{"compound": "CrI3 (chromium triiodide)", "system": "2D sheet", "method": "SCAN", "maximum atom-resolved spin moment [μB]": 3.082}